Simulation summary

Compound; Space group; Theory; E_form [eV per atom]
HfTa2; P-6m2; SCAN; 0.25